Simulation summary

Formula & Case & Functional & Remark & Result \\
\hline
one H2 molecule on free-standing monolayer h-BN with a four-atom hole (one N and its three neighbours) whose 6 rim atoms each carry one H & at its physisorption site & r2SCAN+rVV10 & - & out-of-plane distance of the mass center from the middle plane of the sheet 2.15 Å; lateral distance of the center of mass from the defect center 1.22 Å; acute angle between the molecule's axis and the sheet's normal 53 degrees; molecular Bader charge 0.00 e; shortest distance from the molecule's H to the sheet's H 2.42 Å; minimum distance between H of the molecule and B of the sheet 2.99 Å \\
one H2 molecule on free-standing pristine hexagonal bilayer SiO2 & in its physisorption well & r2SCAN+rVV10 & - & out-of-plane distance of the mass center from the middle plane of the sheet 4.19 Å; acute angle between the molecule's axis and the sheet's normal 35 degrees; molecular Bader charge 0.00 e; minimum distance between H of the molecule and O of the sheet 2.90 Å; minimum distance between H of the molecule and Si of the sheet 3.59 Å; H-H bond length in the molecule 0.742 Å \\
one H2 molecule on free-standing monolayer 1H-WSe2 with two Se vacancies, one in each face and as close as they can be & at its physisorption site & r2SCAN+rVV10 & the molecule can also react with the sheet & out-of-plane distance of the mass center from the middle plane of the sheet 3.83 Å; lateral distance of the center of mass from the defect center 0.00 Å; acute angle between the molecule's axis and the sheet's normal 1 degrees; molecular Bader charge -0.01 e; minimum distance between H of the molecule and W of the sheet 3.82 Å; minimum distance between H of the molecule and Se of the sheet 3.64 Å \\
free-standing graphene sheet with a six-atom vacancy (one ring), N substituted at its 6 edge sites and one H$_2$O molecule on top & translocation transition state & r2SCAN+rVV10 & - & out-of-plane distance of the mass center from the middle plane of the sheet 0.02 Å; lateral distance of the center of mass from the defect center 0.01 Å; acute angle between the line from the molecule's O to the mean of its H and the sheet's normal 89 degrees; molecular Bader charge -0.03 e; minimum distance between H of the molecule and N of the sheet 1.93 Å; longest O-H bond length in the molecule 0.968 Å \\